{"formula": "SnHfS2Te2", "sg": "Cm", "case": "neutral tin vacancy (next to 4 S and 2 Te), 36-atom cell", "xc": "DFT-r2SCAN", "average outward relaxation of the first-neighbor shell around the defect [Å]": 0.144}
{"formula": "GaPbBO4", "sg": "Pnma", "case": "neutral boron vacancy, 28-atom cell", "xc": "DFT-r2SCAN", "average outward relaxation of the first-neighbor shell around the defect [Å]": 0.262, "maximum displacement of a host atom from its unrelaxed position [Å]": 0.451}
{"formula": "Au3Mn2", "sg": "Fmmm", "case": "neutral manganese vacancy, 30-atom cell", "xc": "DFT-PBEsol", "average outward relaxation of the first-neighbor shell around the defect [Å]": -0.070, "maximum displacement of a host atom from its unrelaxed position [Å]": 0.232}
{"formula": "Zn8Co4Hf", "sg": "C2/m", "case": "neutral zinc vacancy (14-fold site), 26-atom cell", "xc": "DFT-r2SCAN", "average outward relaxation of the first-neighbor shell around the defect [Å]": -0.047, "maximum displacement of a host atom from its unrelaxed position [Å]": 0.569}
{"formula": "Nb2F5", "sg": "Im-3m", "case": "neutral fluorine vacancy (site 2 of 2), 42-atom cell", "xc": "DFT-r2SCAN", "average outward relaxation of the first-neighbor shell around the defect [Å]": 0.040, "maximum displacement of a host atom from its unrelaxed position [Å]": 0.130}
{"formula": "MnAu5Zn2", "sg": "Pbam", "case": "neutral Mn-on-Zn antisite, 32-atom cell", "xc": "DFT-r2SCAN", "average outward relaxation of the first-neighbor shell around the defect [Å]": 0.007, "maximum displacement of a host atom from its unrelaxed position [Å]": 0.054}
{"formula": "ZnMg3Ba4", "sg": "P4/mmm", "case": "neutral zinc vacancy, 32-atom cell", "xc": "DFT-r2SCAN", "average outward relaxation of the first-neighbor shell around the defect [Å]": 0.064, "maximum displacement of a host atom from its unrelaxed position [Å]": 0.064}
{"formula": "Tl2CaBr4", "sg": "P-1", "case": "neutral bromine vacancy (2-fold site), 35-atom cell", "xc": "DFT-PBEsol", "average outward relaxation of the first-neighbor shell around the defect [Å]": 0.165, "maximum displacement of a host atom from its unrelaxed position [Å]": 1.201}
{"formula": "RhTaP", "sg": "P31m", "case": "neutral rhodium-on-phosphorus antisite (9-fold site), 27-atom cell", "xc": "DFT-r2SCAN", "average outward relaxation of the first-neighbor shell around the defect [Å]": 0.029, "maximum displacement of a host atom from its unrelaxed position [Å]": 0.062}
{"formula": "Mn4GeS8", "sg": "R-3m", "case": "neutral manganese vacancy (site 1 of 2), 26-atom cell", "xc": "DFT-r2SCAN", "average outward relaxation of the first-neighbor shell around the defect [Å]": 0.000, "maximum displacement of a host atom from its unrelaxed position [Å]": 0.289}
{"formula": "Ta2W2SSe7", "sg": "P3m1", "case": "neutral Se-on-Ta antisite (site 2 of 2), 36-atom cell", "xc": "r²SCAN+D3(BJ)", "average outward relaxation of the first-neighbor shell around the defect [Å]": 0.155, "maximum displacement of a host atom from its unrelaxed position [Å]": 0.193}
{"formula": "Au4Zn3In", "sg": "P4/mmm", "case": "neutral Au vacancy, 32-atom cell", "xc": "DFT-r2SCAN", "average outward relaxation of the first-neighbor shell around the defect [Å]": -0.075, "maximum displacement of a host atom from its unrelaxed position [Å]": 0.357}
{"formula": "Ag2CaSr2", "sg": "P4/mbm", "case": "neutral silver-on-calcium antisite, 30-atom cell", "xc": "DFT-r2SCAN", "average outward relaxation of the first-neighbor shell around the defect [Å]": 0.079, "maximum displacement of a host atom from its unrelaxed position [Å]": 0.201}
{"formula": "Au4SrBa3", "sg": "Im-3m", "case": "neutral strontium-on-barium antisite, 32-atom cell", "xc": "DFT-r2SCAN", "average outward relaxation of the first-neighbor shell around the defect [Å]": -0.065, "maximum displacement of a host atom from its unrelaxed position [Å]": 0.065}
{"formula": "Al2PdPtCa", "sg": "P4/nmm", "case": "neutral platinum-on-aluminum antisite (4-fold site), 30-atom cell", "xc": "DFT-r2SCAN", "average outward relaxation of the first-neighbor shell around the defect [Å]": 0.134, "maximum displacement of a host atom from its unrelaxed position [Å]": 0.136}
{"formula": "Ga3Al3AsSb5", "sg": "Pm", "case": "neutral Sb-on-Al antisite (next to 1 As and 3 Sb), 24-atom cell", "xc": "DFT-PBEsol", "average outward relaxation of the first-neighbor shell around the defect [Å]": 0.241, "maximum displacement of a host atom from its unrelaxed position [Å]": 0.284}
{"formula": "Fe3VTa2", "sg": "R-3m", "case": "neutral tantalum-on-vanadium antisite, 24-atom cell", "xc": "DFT-r2SCAN", "remark": "doubtful", "average outward relaxation of the first-neighbor shell around the defect [Å]": 0.052, "maximum displacement of a host atom from its unrelaxed position [Å]": 0.054}
{"formula": "Cd3ZnS4", "sg": "Pm", "case": "neutral S vacancy (site 6 of 8), 32-atom cell", "xc": "DFT-r2SCAN", "average outward relaxation of the first-neighbor shell around the defect [Å]": -0.266, "maximum displacement of a host atom from its unrelaxed position [Å]": 0.644}
{"formula": "Al5GaPAs5", "sg": "R3", "case": "neutral aluminum vacancy (site 3 of 3), 24-atom cell", "xc": "DFT-r2SCAN", "average outward relaxation of the first-neighbor shell around the defect [Å]": -0.121, "maximum displacement of a host atom from its unrelaxed position [Å]": 0.166}
{"formula": "Mo6IrCu", "sg": "Pm-3", "case": "neutral Ir vacancy, 32-atom cell", "xc": "DFT-r2SCAN", "average outward relaxation of the first-neighbor shell around the defect [Å]": -0.055, "maximum displacement of a host atom from its unrelaxed position [Å]": 0.055}
{"formula": "Ga2CuRh4Fe", "sg": "P4/mmm", "case": "neutral rhodium vacancy, 32-atom cell", "xc": "DFT-r2SCAN", "average outward relaxation of the first-neighbor shell around the defect [Å]": -0.080, "maximum displacement of a host atom from its unrelaxed position [Å]": 0.129}
{"formula": "Ga7P2As2Sb3", "sg": "Cm", "case": "neutral gallium vacancy (site 6 of 7), 42-atom cell", "xc": "DFT-r2SCAN", "average outward relaxation of the first-neighbor shell around the defect [Å]": -0.311, "maximum displacement of a host atom from its unrelaxed position [Å]": 0.383}
{"formula": "Zn8SeTe7", "sg": "P3m1", "case": "neutral tellurium vacancy (site 4 of 7), 48-atom cell", "xc": "DFT-r2SCAN", "average outward relaxation of the first-neighbor shell around the defect [Å]": -0.414, "maximum displacement of a host atom from its unrelaxed position [Å]": 0.863}
{"formula": "In6P4AsSb", "sg": "C2", "case": "neutral phosphorus vacancy (site 2 of 4), 36-atom cell", "xc": "DFT-r2SCAN", "average outward relaxation of the first-neighbor shell around the defect [Å]": -0.216, "maximum displacement of a host atom from its unrelaxed position [Å]": 0.458}
{"formula": "MgTaRu2", "sg": "Fm-3m", "case": "neutral Mg-on-Ta antisite, 32-atom cell", "xc": "DFT-r2SCAN", "average outward relaxation of the first-neighbor shell around the defect [Å]": 0.033, "maximum displacement of a host atom from its unrelaxed position [Å]": 0.033}
{"formula": "Zn5MgS5Te", "sg": "P3m1", "case": "neutral zinc-on-magnesium antisite, 48-atom cell", "xc": "DFT-HSE06", "average outward relaxation of the first-neighbor shell around the defect [Å]": -0.061, "maximum displacement of a host atom from its unrelaxed position [Å]": 0.101}
{"formula": "Fe3LaBa2O9", "sg": "P-3m1", "case": "neutral iron vacancy (site 2 of 2), 45-atom cell", "xc": "DFT-r2SCAN", "average outward relaxation of the first-neighbor shell around the defect [Å]": 0.246, "maximum displacement of a host atom from its unrelaxed position [Å]": 0.271}
{"formula": "Zn2HgSTe2", "sg": "P3m1", "case": "neutral tellurium vacancy (next to 3 Hg and 1 Zn), 24-atom cell", "xc": "DFT-r2SCAN", "average outward relaxation of the first-neighbor shell around the defect [Å]": -0.381, "maximum displacement of a host atom from its unrelaxed position [Å]": 0.725}
{"formula": "PtCo2Fe9", "sg": "P4/mmm", "case": "neutral cobalt vacancy, 24-atom cell", "xc": "DFT-r2SCAN", "average outward relaxation of the first-neighbor shell around the defect [Å]": -0.060, "maximum displacement of a host atom from its unrelaxed position [Å]": 0.062}
{"formula": "AgAuZr6", "sg": "I4/mmm", "case": "neutral gold vacancy, 32-atom cell", "xc": "DFT-r2SCAN", "average outward relaxation of the first-neighbor shell around the defect [Å]": -0.012, "maximum displacement of a host atom from its unrelaxed position [Å]": 0.055}
{"formula": "GaTi4Ge7", "sg": "C2", "case": "neutral gallium vacancy, 48-atom cell", "xc": "DFT-r2SCAN", "remark": "doubtful: the result may have an error that comes from the set-up or the analysis", "average outward relaxation of the first-neighbor shell around the defect [Å]": -0.065}
{"formula": "GdCsS2", "sg": "R-3m", "case": "neutral gadolinium vacancy, 28-atom cell", "xc": "DFT-PBEsol", "average outward relaxation of the first-neighbor shell around the defect [Å]": 0.258, "maximum displacement of a host atom from its unrelaxed position [Å]": 0.275}